Calculated properties

DFT (r2SCAN) run on KLiS, (100) slab, approximately 13 Å thick, with Na on the outermost K sites finished: ionization energy = 4.9 eV
hybrid DFT (HSE06) run on Au3CaZn3 (#176), (0001) face, 4.2 Å thick layer finished: ionization energy = 3.8 eV
hybrid DFT (HSE06) run on delafossite CuO2Sc (#166), (11-20) face, 9.6 Å thick layer finished: ionization energy = 5.0 eV
r2SCAN+D3(BJ)-ATM run on BeCd2O3 (#36), (110) face, 15.0 Å thick layer finished: ionization energy = 5.5 eV
optB88-vdW run on NOTa (#12), (001) face, 6.4 Å thick layer finished: ionization energy = 6.1 eV
DFT (r2SCAN) run on MgSn5Te6 (C2/m), (010) surface, 19.8 Å film finished: ionization energy = 4.6 eV
optPBE-vdW run on Cd3SSe4Zn2 (#160), (11-20) face, 8.3 Å thick layer finished: ionization energy = 5.9 eV
PBEsol+D3(BJ) run on SSe3Zn4 (#156), (11-20) face, 7.9 Å thick layer finished: ionization energy = 6.1 eV
r2SCAN-L run on F6InRh (#12), two-dimensional crystal, 2 layers thick finished: ionization energy = 7.2 eV
DFT (PBEsol) run on InO3Si (#162), (11-20) face, 4.8 Å thick layer finished: ionization energy = 7.2 eV
DFT (LDA) run on Cd3HgS3Se (#8), (010) face, 4.2 Å thick layer finished: ionization energy = 6.0 eV
optB86b-vdW run on HRbS (#160), (11-20) face, 15.5 Å thick layer finished: ionization energy = 4.8 eV